Task: estimate the DFT-r2SCAN result for monoclinic technetium(IV) oxide (P21/c).
Answer: Tc RMS displacement per axis at 0 K 0.029 Å and O RMS displacement per axis at 0 K 0.052 Å

Task: estimate the DFT-r2SCAN result for cubic Na3Mg(CO3)2Cl (Fd-3).
Answer: Na RMS displacement per axis at 0 K 0.068 Å, Mg RMS displacement per axis at 0 K 0.052 Å, C RMS displacement per axis at 0 K 0.051 Å, O RMS displacement per axis at 0 K 0.062 Å and Cl RMS displacement per axis at 0 K 0.067 Å

Task: estimate the DFT-r2SCAN result for hexagonal Al4SiC4 (P63mc).
Answer: Al RMS displacement per axis at 0 K 0.045 Å, Si RMS displacement per axis at 0 K 0.041 Å and C RMS displacement per axis at 0 K 0.050 Å

Task: estimate the DFT-r2SCAN result for trigonal Ca9Sn3N2 (P-3m1).
Answer: Ca RMS displacement per axis at 0 K 0.055 Å, Sn RMS displacement per axis at 0 K 0.042 Å and N RMS displacement per axis at 0 K 0.059 Å

Task: estimate the r²SCAN+rVV10 result for tetragonal BiOBr (P4/nmm).
Answer: Bi RMS displacement per axis at 0 K 0.033 Å, O RMS displacement per axis at 0 K 0.056 Å and Br RMS displacement per axis at 0 K 0.047 Å

Q: What does DFT-r2SCAN give for trigonal Nb10Si6C (P-31m)?
A: The Nb RMS displacement per axis at 0 K is 0.032 Å, the Si RMS displacement per axis at 0 K is 0.046 Å and the C RMS displacement per axis at 0 K is 0.053 Å.

Q: What does r²SCAN+U give for rhombohedral Zn2Fe3RhO8 (R-3m)?
A: The Zn RMS displacement per axis at 0 K is 0.041 Å, the Fe RMS displacement per axis at 0 K is 0.040 Å, the Rh RMS displacement per axis at 0 K is 0.030 Å and the O RMS displacement per axis at 0 K is 0.052 Å.

Task: estimate the r²SCAN+U result for ilmenite CoMnO3.
Answer: Co RMS displacement per axis at 0 K 0.039 Å, Mn RMS displacement per axis at 0 K 0.034 Å and O RMS displacement per axis at 0 K 0.051 Å

Task: estimate the DFT-r2SCAN result for cubic MgHfRh2 (Fm-3m).
Answer: Mg RMS displacement per axis at 0 K 0.051 Å, Hf RMS displacement per axis at 0 K 0.029 Å and Rh RMS displacement per axis at 0 K 0.034 Å

Q: What does DFT-r2SCAN give for triclinic NaLuP2S6 (P-1)?
A: The Na RMS displacement per axis at 0 K is 0.087 Å, the Lu RMS displacement per axis at 0 K is 0.039 Å, the P RMS displacement per axis at 0 K is 0.047 Å and the S RMS displacement per axis at 0 K is 0.057 Å.

Q: What does DFT-r2SCAN give for orthorhombic rubidium platinocyanide (Imma)?
A: The Rb RMS displacement per axis at 0 K is 0.058 Å, the Pt RMS displacement per axis at 0 K is 0.043 Å, the C RMS displacement per axis at 0 K is 0.070 Å and the N RMS displacement per axis at 0 K is 0.086 Å.

Task: estimate the DFT-r2SCAN result for tetragonal SrNb5O8 (P4/m).
Answer: Sr RMS displacement per axis at 0 K 0.052 Å, Nb RMS displacement per axis at 0 K 0.031 Å and O RMS displacement per axis at 0 K 0.054 Å

Task: estimate the DFT-r2SCAN result for Er2Mg2Ru (I4/mmm).
Answer: Er RMS displacement per axis at 0 K 0.035 Å, Mg RMS displacement per axis at 0 K 0.065 Å and Ru RMS displacement per axis at 0 K 0.037 Å

Task: estimate the r²SCAN+U result for orthorhombic Mg2FeO4 (Cmmm).
Answer: Mg RMS displacement per axis at 0 K 0.049 Å, Fe RMS displacement per axis at 0 K 0.033 Å and O RMS displacement per axis at 0 K 0.050 Å

Q: What does DFT-r2SCAN give for B2 ScPt (Pm-3m)?
A: The Sc RMS displacement per axis at 0 K is 0.046 Å and the Pt RMS displacement per axis at 0 K is 0.044 Å.

Task: estimate the DFT-r2SCAN result for monoclinic MgGa2GeO6 (C2/c).
Answer: Mg RMS displacement per axis at 0 K 0.060 Å, Ga RMS displacement per axis at 0 K 0.038 Å, Ge RMS displacement per axis at 0 K 0.036 Å and O RMS displacement per axis at 0 K 0.055 Å

Task: estimate the DFT-r2SCAN result for La3BeSbS7 (P63).
Answer: La RMS displacement per axis at 0 K 0.039 Å, Be RMS displacement per axis at 0 K 0.072 Å, Sb RMS displacement per axis at 0 K 0.039 Å and S RMS displacement per axis at 0 K 0.055 Å

Q: What does r²SCAN+U give for Ba4Mn3HfO12 (R-3m)?
A: The Ba RMS displacement per axis at 0 K is 0.036 Å, the Mn RMS displacement per axis at 0 K is 0.034 Å, the Hf RMS displacement per axis at 0 K is 0.027 Å and the O RMS displacement per axis at 0 K is 0.056 Å.

Q: What does DFT-r2SCAN give for rhombohedral barium metasilicate (R-3m)?
A: The Ba RMS displacement per axis at 0 K is 0.033 Å, the Si RMS displacement per axis at 0 K is 0.042 Å and the O RMS displacement per axis at 0 K is 0.053 Å.

Task: estimate the DFT-r2SCAN result for Sc3S (Cmcm).
Answer: Sc RMS displacement per axis at 0 K 0.047 Å and S RMS displacement per axis at 0 K 0.052 Å

Task: estimate the DFT-r2SCAN result for Mg2ZnSb2 (P3m1).
Answer: Mg RMS displacement per axis at 0 K 0.069 Å, Zn RMS displacement per axis at 0 K 0.054 Å and Sb RMS displacement per axis at 0 K 0.044 Å

Q: What does DFT-r2SCAN give for Suzuki-type Li6MgBr8?
A: The Li RMS displacement per axis at 0 K is 0.113 Å, the Mg RMS displacement per axis at 0 K is 0.063 Å and the Br RMS displacement per axis at 0 K is 0.051 Å.

Task: estimate the DFT-r2SCAN result for monoclinic lithium metastannate.
Answer: Li RMS displacement per axis at 0 K 0.099 Å, Sn RMS displacement per axis at 0 K 0.031 Å and O RMS displacement per axis at 0 K 0.055 Å

Q: What does DFT-r2SCAN give for cobalt triantimonide skutterudite?
A: The Co RMS displacement per axis at 0 K is 0.037 Å and the Sb RMS displacement per axis at 0 K is 0.034 Å.